Simulation summary

OsSn (P213), temperature: 300, mass of: Os, mass: 101.1 by Boltzmann equation in r2SCAN, with Os's mass set to 101.1 => directionally averaged κ_L at 300 K from the r2SCAN phonon BTE with one element's mass altered 4.43 W/(m K), maximum directional κ_L at 300 K from the r2SCAN phonon Boltzmann transport equation with one element's mass modified 4.43 W/(m K), lowest directional κ_L at 300 K (r2SCAN, phonon BTE, mass of one element altered) 4.43 W/(m K), r2SCAN-BTE phonon thermal conductivity anisotropy factor (highest/lowest direction) at 300 K after changing the atomic mass of one element 1.00, r2SCAN BTE isotope-pure κ_ph at T = 300 K, averaged over directions, with one element assigned a different mass 4.48 W/(m K), r²SCAN BTE mode-averaged phonon linewidth normalized by frequency at 300 K with mass substitution on one element 1.25 %
Ag3Ga3SiSe8 (P-4), temperature: 300, mass of: Ag, mass: 63.5 by Boltzmann equation in r2SCAN, with Ag's mass set to 63.5 => directionally averaged κ_L at 300 K from the r2SCAN phonon BTE with one element's mass altered 1.09 W/(m K), maximum directional κ_L at 300 K from the r2SCAN phonon Boltzmann transport equation with one element's mass modified 1.13 W/(m K), lowest directional κ_L at 300 K (r2SCAN, phonon BTE, mass of one element altered) 1.00 W/(m K), r2SCAN-BTE phonon thermal conductivity anisotropy factor (highest/lowest direction) at 300 K after changing the atomic mass of one element 1.12, r2SCAN BTE isotope-pure κ_ph at T = 300 K, averaged over directions, with one element assigned a different mass 1.09 W/(m K), r²SCAN BTE mode-averaged phonon linewidth normalized by frequency at 300 K with mass substitution on one element 3.94 %